{"compound": "ScWV₄ intermetallic", "space_group": "F-43m, cubic", "method": "optB88-vdW", "formation energy [eV/atom]": 0.10}
{"compound": "LiMn₂IO₆", "space_group": "R3, rhombohedral", "method": "RPA@r2SCAN", "formation energy [eV/atom]": -1.37}
{"compound": "Ca2IrNi", "space_group": "R3m", "method": "optB88-vdW", "remark": "doubtful: it includes the strain energy of another functional's geometry", "formation energy [eV/atom]": -0.26}
{"compound": "Sn₃TeS₂Se₃", "space_group": "P3m1, trigonal", "method": "r2SCAN+rVV10", "formation energy [eV/atom]": -0.41}
{"compound": "Mg2CdSc6In3", "space_group": "C2/m", "method": "HSE06", "formation energy [eV/atom]": -0.38}
{"compound": "Sr₃Mg₃N₂Sb₂", "space_group": "Fmmm, orthorhombic", "method": "LDA", "formation energy [eV/atom]": -0.91}
{"compound": "yttrium scandium indium nitride Y₃Sc₂In₂N₇", "space_group": "I4/mmm, tetragonal", "method": "HSE06", "formation energy [eV/atom]": -1.25}
{"compound": "ScAgSSe", "space_group": "Cm, monoclinic", "method": "revTPSS", "remark": "doubtful: it includes the strain energy of another functional's geometry", "formation energy [eV/atom]": -1.17}
{"compound": "AuBiOS", "space_group": "Cmme, orthorhombic", "method": "HSE06", "formation energy [eV/atom]": -0.57}
{"compound": "MoWO₄Cl₄", "space_group": "Pm, monoclinic", "method": "rVV10", "formation energy [eV/atom]": -1.71}
{"compound": "Ti₂Mo₂SSe₇", "space_group": "P3m1, trigonal", "method": "PBEsol", "remark": "doubtful: it includes the strain energy of another functional's geometry", "formation energy [eV/atom]": -0.85}
{"compound": "BaSr₄ intermetallic", "space_group": "R-3m, rhombohedral", "method": "PBEsol", "formation energy [eV/atom]": 0.00}
{"compound": "tin tungsten sulfide SnWS₄", "space_group": "P-6m2, hexagonal", "method": "HSE06+D3(BJ)", "formation energy [eV/atom]": -0.53}
{"compound": "Mo₂GeSi₃", "space_group": "P4/nmm, tetragonal", "method": "PET-OMAD-S (machine-learned potential)", "formation energy [eV/atom]": -0.49}
{"compound": "barium zinc tin germanide BaZn₂SnGe", "space_group": "Imm2, orthorhombic", "method": "PBEsol", "formation energy [eV/atom]": -0.36}
{"compound": "ZrTa₂Ti₃ intermetallic", "space_group": "P4/mmm, tetragonal", "method": "PBEsol", "formation energy [eV/atom]": 0.08}
{"compound": "zinc gallium nitride ZnGa₃N₄", "space_group": "P-43m, cubic", "method": "HSE06", "formation energy [eV/atom]": -0.16}
{"compound": "Ta₂Nb₄C₃N₃", "space_group": "P3m1, trigonal", "method": "MACE-MPA-0 (machine-learned potential)", "formation energy [eV/atom]": -0.78}
{"compound": "TaVGe₂Si₂", "space_group": "C2/m, monoclinic", "method": "HSE06", "formation energy [eV/atom]": -0.26}
{"compound": "TaPt₂S₅Te", "space_group": "Cm, monoclinic", "method": "LDA", "remark": "doubtful: it includes the strain energy of another functional's geometry", "formation energy [eV/atom]": -0.58}
{"compound": "BaIr intermetallic", "space_group": "R-3m, rhombohedral", "method": "HSE06", "formation energy [eV/atom]": -0.20}
{"compound": "lithium silver zirconium selenide LiAg₃ZrSe₄", "space_group": "P-43m, cubic", "method": "HSE06", "formation energy [eV/atom]": -0.84}
{"compound": "palladium ruthenium germanide PdRuGe", "space_group": "P6₃/mmc, hexagonal", "method": "PET-OMat-S (machine-learned potential)", "formation energy [eV/atom]": -0.16}
{"compound": "titanium copper germanide TiCuGe", "space_group": "P4/nmm, tetragonal", "method": "OFR2", "remark": "doubtful: it includes the strain energy of another functional's geometry", "formation energy [eV/atom]": -0.46}